Compound	Symmetry	System	Functional	Remark	Result
ZnSnSb2	I-42d	-	PBE+D3	doubtful: it includes the strain energy of another functional's geometry	formation energy per atom 0.05 eV per atom
Al5Mo	P-1, triclinic	Ge_Al center (next to 9 Al and 3 Mo), on 1 of 30 sublattice sites	DFT (r2SCAN)	-	unit cell dimension a 4.902 Å; unit cell dimension b 4.902 Å; cell length c 9.190 Å; average nearest-neighbor distance at the 12-coordinate dopant site 2.787 Å; change in cell volume per atom 0.095 %
Ag2Pt3 (001) surface	C2/m, monoclinic	4.5 Å thick film	DFT (PBEsol)	-	density of states within about 0.2 eV of the Fermi energy 0.929 states/eV per atom
BiRu2AsO6	R3	P substituting for As, 1 in 4	DFT (PBEsol)	-	unit cell dimension a 5.621 Å; cell length c 12.75 Å; average nearest-neighbor distance at the 3-coordinate dopant site 1.741 Å; change in cell volume per atom 0.713 %
ordered AlAs0.25Sb0.75 (11-20) surface	R3m, rhombohedral	10.7 Å thick film	SCAN	-	ionization energy 5.14 eV
ordered Cs0.5Rb0.5O3Cl	R3m, rhombohedral	Se_Cl center (site 2 of 2), on 1 of 6 sublattice sites	HSE06@PBE	-	calculated maximum bandgap in the neighbourhood of the Fermi energy 4.363 eV; calculated E_gap (HOMO-LUMO) 2.053 eV; M_tot per cell 1 Bohr magnetons; maximum atom-resolved spin moment 0.145 Bohr magnetons
PdSeO4	C2/c	Ag substituting for Pd, 25% Ag	rSCAN	-	M_tot per cell 1 Bohr magnetons; maximum atom-resolved spin moment 0.432 Bohr magnetons
CrB-type NiB	-	-	r²SCAN+rVV10	-	density of states within about 0.2 eV of the Fermi energy 0.280 states/eV per atom; avg. Fermi velocity vF 4.686 10⁵ m/s